crystal; space group; case; theory; vacuum work function [eV]
ZrNi2Si2(100) surface; I4/mmm; 7.5 Å thick film; vdW-DF-cx; 4.4